Calculated properties

VTa5N6 [P-6]
functional: DFT (PBEsol)
cell volume per atom: 11 A^3/atom

InAuS2 [R-3m]
functional: DFT-LDA
shear modulus (VRH average): 14.90 GPa
modulus of elasticity (Hill average): 41.84 GPa
elastic stiffness constant C11: 80.73 GPa
elastic stiffness constant C12: 40.34 GPa
elastic stiffness constant C13: 63.14 GPa

Pb2Ag2Ba [I4/mmm]
functional: DFT (PBEsol)
cell volume per atom: 28 A^3/atom

SnTiS3Te [P3m1]
functional: HSE06+D3(BJ)
cell volume per atom: 22 A^3/atom

Sn4GaZnRh6 [P6/mmm], using the Co6ZnGaSn4 cell parameters
functional: DFT (PBEsol)
min. optical phonon freq. at Γ (imag. as negative): -103.9 cm⁻¹

Pt3Pd3Co2 [Fmmm]
functional: r2SCAN+rVV10
calculated band gap: 0.0 eV

AlHf2C MAX phase
functional: HSE03
remark: without LO-TO splitting
highest Γ-point phonon frequency: 613 cm⁻¹

SrSnSSe [Pmm2]
functional: PET-OMat-S (machine-learned potential)
cell volume per atom: 29 A^3/atom